Computed values

Task: estimate the r2SCAN result for an O atom (bonded to 1 In, 1 Ga and 2 Zn; 2.96 Å from the defect) at an O vacancy holding one H (charge +1; as H on metal; the missing O was bonded to 3 In and 1 Zn; nearest metals Zn at 1.8 Å, In at 2.2 Å, In at 2.3 Å, In at 2.5 Å and Zn at 3.0 Å) in non-crystalline InGaZnO4 (remark: not checked against measurements; a learned potential made the glass; without the cell's charged background, about 0.2 eV higher per unit of positive charge; with the core hole its sign may differ).
Answer: O 1s XPS binding energy shift (initial-state approximation) referenced to the mean of all O sites in the defect-free film 0.00 eV and initial-state chemical shift of the O 1s XPS binding energy from the same atom's defect-free value 0.24 eV

Q: What does r2SCAN give for an O atom (bonded to 1 In and 3 Zn; 3.30 Å from the defect) at an O vacancy holding two H (charge 0; as two H on metals; the missing O was bonded to 1 In and 2 Zn; nearest metals Zn at 2.2 Å, In at 2.2 Å, Zn at 2.4 Å, In at 2.9 Å and Zn at 3.2 Å) in a-InGaZnO (In:Ga:Zn = 2:1:3) (remark: not checked against measurements; a learned potential made the glass; with the core hole its sign may differ)?
A: The O 1s XPS binding energy shift (initial-state approximation) referenced to the mean of all O sites in the defect-free film is -0.49 eV and the initial-state chemical shift of the O 1s XPS binding energy from the same atom's defect-free value is 0.28 eV.

Q: What does r2SCAN give for an O atom (bonded to 4 In; to 3 In without the defect; 2.33 Å from the defect) at an O vacancy holding one H (charge -1; as H on metal; the missing O was bonded to 3 In; nearest metals In at 1.9 Å, In at 2.0 Å, In at 2.4 Å, In at 2.7 Å and Zn at 4.0 Å) in a-InZnO (In:Zn = 5:1) (remark: not checked against measurements; a learned potential made the glass; the structure isn't a minimum in HSE06; it may ionize in a larger cell; metals trap two of the electrons, and in HSE06 such forms are almost never as stable as charge +1; without the cell's charged background, about 0.2 eV higher per unit of positive charge; with the core hole its sign may differ)?
A: The O 1s XPS binding energy shift (initial-state approximation) referenced to the mean of all O sites in the defect-free film is -0.18 eV and the initial-state chemical shift of the O 1s XPS binding energy from the same atom's defect-free value is 0.09 eV.

Task: estimate the r2SCAN result for an O atom (bonded to 1 In, 1 Ga and 1 Zn; 3.27 Å from the defect) at interstitial H (charge -1; as a hydroxyl; nearest metals Zn at 2.3 Å, In at 2.5 Å, In at 2.8 Å, Zn at 2.8 Å and Ga at 3.1 Å) in a-InGaZnO (In:Ga:Zn = 1:1:2) (remark: not checked against measurements; a learned potential made the glass; it may ionize in a larger cell; metals trap two of the electrons, and in HSE06 such forms are almost never as stable as charge +1; includes a lasting rearrangement of the glass; without the cell's charged background, about 0.2 eV higher per unit of positive charge; with the core hole its sign may differ).
Answer: O 1s XPS binding energy shift (initial-state approximation) referenced to the mean of all O sites in the defect-free film -0.38 eV and initial-state chemical shift of the O 1s XPS binding energy from the same atom's defect-free value -0.18 eV

Q: What does r2SCAN give for an O atom (neighbours Zn at 2.02 Å (which has 4 O), In at 2.06 Å (4 O), In at 2.22 Å (6 O), Zn at 2.22 Å (5 O); 2.63 Å from the defect) at an O vacancy holding two H (charge 0; as two H on metals; the missing O was bonded to 1 In and 3 Zn; nearest metals Zn at 1.9 Å, Zn at 2.1 Å, In at 2.1 Å, Zn at 2.8 Å and Zn at 3.3 Å) in amorphous In-Ga-Zn oxide (In:Ga:Zn = 3:1:1) (remark: not checked against measurements; a learned potential made the glass; with the core hole its sign may differ)?
A: The O 1s XPS binding energy shift (initial-state approximation) referenced to the mean of all O sites in the defect-free film is 0.21 eV and the initial-state chemical shift of the O 1s XPS binding energy from the same atom's defect-free value is 0.41 eV.

Task: estimate the r2SCAN result for an O atom (bonded to 3 In and 1 Ga; 2.89 Å from the defect) at an O vacancy holding one H (charge +1; as H on metal; the missing O was bonded to 3 In; nearest metals In at 2.0 Å, In at 2.2 Å, In at 2.5 Å, Ga at 3.4 Å and In at 3.4 Å) in a-InGaO (In:Ga = 1:1) (remark: not checked against measurements; a learned potential made the glass; without the cell's charged background, about 0.2 eV higher per unit of positive charge; with the core hole its sign may differ).
Answer: O 1s XPS binding energy shift (initial-state approximation) referenced to the mean of all O sites in the defect-free film 0.50 eV and initial-state chemical shift of the O 1s XPS binding energy from the same atom's defect-free value 0.11 eV

Q: What does r2SCAN give for an O atom (bonded to 1 In, 1 Ga and 1 Zn; 3.91 Å from the defect) at interstitial H (charge -1; as a hydroxyl; nearest metals Ga at 2.5 Å, Zn at 2.5 Å, Ga at 2.6 Å, In at 3.0 Å and Zn at 3.4 Å) in a-InGaZnO (In:Ga:Zn = 1:3:2) (remark: not checked against measurements; a learned potential made the glass; metals trap two of the electrons, and in HSE06 such forms are almost never as stable as charge +1; without the cell's charged background, about 0.2 eV higher per unit of positive charge; with the core hole its sign may differ)?
A: The O 1s XPS binding energy shift (initial-state approximation) referenced to the mean of all O sites in the defect-free film is 0.16 eV and the initial-state chemical shift of the O 1s XPS binding energy from the same atom's defect-free value is 0.08 eV.

Q: What does r2SCAN give for an O atom (bonded to 4 In; 3.70 Å from the defect) at interstitial H (charge -1; as H on metal; nearest metals In at 2.0 Å, In at 2.0 Å, Zn at 2.4 Å, Zn at 2.8 Å and In at 3.6 Å) in a-InGaZnO (In:Ga:Zn = 5:1:3) (remark: not checked against measurements; a learned potential made the glass; usually not the lowest form at this charge; without the cell's charged background, about 0.2 eV higher per unit of positive charge; with the core hole its sign may differ)?
A: The O 1s XPS binding energy shift (initial-state approximation) referenced to the mean of all O sites in the defect-free film is -0.17 eV and the initial-state chemical shift of the O 1s XPS binding energy from the same atom's defect-free value is 0.15 eV.

Task: estimate the r2SCAN result for an O atom (bonded to 4 In; 3.47 Å from the defect) at an O vacancy holding one H (charge -1; as H on metal; the missing O was bonded to 3 In and 1 Ga; nearest metals In at 1.8 Å, In at 2.4 Å, Ga at 2.6 Å, In at 3.5 Å and In at 3.6 Å) in amorphous In-Ga-Zn oxide (In:Ga:Zn = 2:1:1) (remark: not checked against measurements; a learned potential made the glass; it may ionize in a larger cell; metals trap two of the electrons, and in HSE06 such forms are almost never as stable as charge +1; includes a lasting rearrangement of the glass; without the cell's charged background, about 0.2 eV higher per unit of positive charge; with the core hole its sign may differ).
Answer: O 1s XPS binding energy shift (initial-state approximation) referenced to the mean of all O sites in the defect-free film -0.29 eV and initial-state chemical shift of the O 1s XPS binding energy from the same atom's defect-free value -0.23 eV

Q: What does r2SCAN give for an O atom (bonded to 1 In and 3 Zn; 3.33 Å from the defect) at interstitial H (charge -1; as H on metal; nearest metals In at 1.9 Å, Zn at 1.9 Å, Zn at 3.0 Å, In at 3.1 Å and In at 3.3 Å) in amorphous In-Ga-Zn oxide (In:Ga:Zn = 5:1:6) (remark: not checked against measurements; a learned potential made the glass; usually not the lowest form at this charge; without the cell's charged background, about 0.2 eV higher per unit of positive charge; with the core hole its sign may differ)?
A: The O 1s XPS binding energy shift (initial-state approximation) referenced to the mean of all O sites in the defect-free film is -0.68 eV and the initial-state chemical shift of the O 1s XPS binding energy from the same atom's defect-free value is -0.05 eV.

Task: estimate the r2SCAN result for an O atom (bonded to 1 In and 3 Zn; 2.98 Å from the defect) at an O vacancy (charge +2; the missing O was bonded to 4 Zn; nearest metals Zn at 1.9 Å, Zn at 2.0 Å, Zn at 2.1 Å, Zn at 2.5 Å and Zn at 2.9 Å) in amorphous In-Zn oxide (In:Zn = 1:5) (remark: not checked against measurements; a learned potential made the glass; without the cell's charged background, about 0.2 eV higher per unit of positive charge; with the core hole its sign may differ).
Answer: O 1s XPS binding energy shift (initial-state approximation) referenced to the mean of all O sites in the defect-free film 0.29 eV and initial-state chemical shift of the O 1s XPS binding energy from the same atom's defect-free value -0.01 eV

Q: What does r2SCAN give for an O atom (bonded to 3 In; 3.33 Å from the defect) at interstitial H (charge +1; as a hydroxyl; nearest metals Zn at 2.4 Å, Zn at 2.5 Å, Zn at 2.6 Å, In at 2.8 Å and In at 3.6 Å) in a-InGaZnO (In:Ga:Zn = 4:2:3) (remark: not checked against measurements; a learned potential made the glass; includes a lasting rearrangement of the glass; without the cell's charged background, about 0.2 eV higher per unit of positive charge; with the core hole its sign may differ)?
A: The O 1s XPS binding energy shift (initial-state approximation) referenced to the mean of all O sites in the defect-free film is -0.30 eV and the initial-state chemical shift of the O 1s XPS binding energy from the same atom's defect-free value is -0.16 eV.